## diffusion of zinc in bulk copper
PBEsol results
remark: the same calculation in r2SCAN missed its lab check
energy of the substitutional Zn above the most stable state of Zn there: 0.00 eV
energy of the pair of substitutional Zn and a vacancy on Cu sites above the most stable state of Zn there: 1.19 eV